First-principles data

Ba2Pt4CuAs3 (P-4m2)
functional: DFT (r2SCAN)
formation energy: -0.8 eV per atom

Ba3TaP3O (Pnma)
functional: r²SCAN+rVV10
formation energy: -1.7 eV per atom

La4CoBiSb (Cmcm)
functional: r²SCAN+rVV10
formation energy: -0.8 eV per atom

CaMnSnBr6 (P-31c)
functional: r²SCAN+U+rVV10
formation energy: -1.4 eV per atom

InSSc2 (R3m)
functional: DFT (r2SCAN)
formation energy: -1.3 eV per atom

Ag2Cu4F9 (P-1)
functional: r²SCAN+U
formation energy: -1.6 eV per atom

BiFe2Y5 (I4/mcm)
functional: DFT (r2SCAN)
formation energy: -0.2 eV per atom

K3Na3Nb8O35P5 (R32)
functional: DFT (r2SCAN)
formation energy: -2.7 eV per atom

MoRb2Se4 (Pnma)
functional: r²SCAN+rVV10
formation energy: -1.0 eV per atom

AmCe3O14Zr4 (R-3m)
functional: r²SCAN+U
formation energy: -3.8 eV per atom

H8IrKSr2 (P-3m1)
functional: DFT (r2SCAN)
formation energy: -0.6 eV per atom

CaCoRuSi2 (I-4m2)
functional: DFT (r2SCAN)
formation energy: -0.7 eV per atom